compound, symmetry, method, density of states at the Fermi level [per eV per atom]
InNb3Te3, "P2_1/m, No. 11", r2SCAN+rVV10, 0.39
Sr2Pd2In, "C2/c, No. 15", r²SCAN, 0.31